Simulation summary

## Hf3IrZn2 [P-3m1]
r2SCAN meta-GGA results
hyperbolic bandwidth: 0.00 eV
mean imaginary part of the interband dielectric function from 800 to 2500 nm: 36